hybrid DFT (HSE06) gives a vacancy–carbon defect pair (V_{O}–C_{Al}) in corundum (Al₂O₃) (M_tot = 2 μ_B at q = -1, M_tot = 1 μ_B at q = -2) (remark: the same atoms are lower as another defect; it has rearranged away from the named sites) a ΔQ in the one-dimensional configuration coordinate diagram (-1/-2) of 1.53 amu^½ Å and a largest atomic displacement between the -1 and -2 charge states of 0.26 Å.
r2SCAN+rVV10 gives a 2-atom Mg cluster on bare C54-TiSi2(001) (lowest flat-lying form) (remark: the thin slab distorts; the surface is metastable, as it has a lower form) a shortest Mg-Mg distance in the cluster of 3.11 Å, a nearest-neighbor distance to a surface Si atom of 2.62 Å, a net spin magnetization of the cluster by Hirshfeld partitioning of 0.0 μ_B and a cluster/support interaction energy with the isolated cluster kept at its adsorbed geometry (positive for attraction) of 2.84 eV.
hybrid DFT (HSE06) gives a lithium–boron defect pair (Liᵢ–B_{Si}) in low quartz (O₂Si) (charge +1, spin 1/2, about C1 symmetry, nucleus: B with 3 O at 1.35 to 1.41 Å, part of the defect, 2.49 Å from the atom with the most spin) (remark: in a test radical the isotropic part was over 25% off the all-electron value) a smallest-magnitude principal value of the ¹¹B hyperfine tensor of -1.44 MHz, an intermediate-magnitude principal value of the ¹¹B hyperfine tensor of -1.72 MHz, a largest-magnitude principal value of the ¹¹B hyperfine tensor of 2.15 MHz and a core contribution to A_iso(¹¹B) of 0.11 MHz.
DFT (r2SCAN) predicts that NTi₂ (100) in P4₂/mnm, tetragonal (anti-rutile-type structure, 19.7 Å slab, relaxed in the 1×1 cell, cut between atomic planes 0.46 Å apart, with Ti outermost on both sides, for the Ti atom 2.36 Å below the outermost atom) (remark: r2SCAN probably overstates the clean faces' magnetism) has an atomic displacement along the outward surface normal from the bulk-truncated position of -0.09 Å, an in-plane displacement from the bulk position of 0.12 Å, a net Bader charge of 0.93 e, a closest Ti-N contact of 2.078 Å and a local magnetic moment of 0.13 μ_B.